WIr2Al, (110) film, about 10 Å thick, with Cu for the outermost Al; hybrid DFT (HSE06) (remark: doubtful); work function φ 4.96 eV
ScCo2BSi (I4mm), (100) surface, 7.2 Å film; DFT (r2SCAN); work function φ 4.34 eV
SrGe, (001) surface slab, ~10 Å thick, outermost Sr replaced by Ba; DFT (r2SCAN); work function φ 2.34 eV
tetragonal Nb$_{2}$Ti (I4/mmm), (110) surface, 11.5 Å thin film; hybrid DFT (HSE06); work function φ 4.67 eV
hexagonal In$_{2}$ZnMg$_{6}$ (P$\bar{6}$2m), (10$\bar{1}$0) surface, 21.0 Å thin film; DFT (r2SCAN); work function φ 3.91 eV
PdIn, (001) film, about 10 Å thick, with Cd for the outermost In; DFT (r2SCAN); work function φ 4.41 eV
rock-salt ScAs (Fm-3m), (001) surface, 8.1 Å film; r²SCAN+SOC; work function φ 4.09 eV
rhombohedral Ti$_{3}$HfC$_{2}$N$_{2}$ (R3m), (11$\bar{2}$0) surface, 6.1 Å thin film; hybrid DFT (HSE06); work function φ 3.29 eV
trigonal AlIn$_{2}$PAs$_{2}$ (P$\bar{3}$m1), (10$\bar{1}$0) surface, 10.0 Å thin film; mTASK; work function φ 4.21 eV
monoclinic VTa$_{3}$Hf$_{2}$C$_{6}$ (C2/m), (100) surface, 4.7 Å thin film; hybrid DFT (HSE06); work function φ 3.52 eV
tetragonal ZnNiYSi$_{2}$ (I$\bar{4}$m2), (100) surface, 7.8 Å thin film; DFT (r2SCAN); work function φ 4.23 eV
BaPtZn (P63/mmc), (11-20) surface, 6.6 Å film; hybrid DFT (HSE06); work function φ 2.84 eV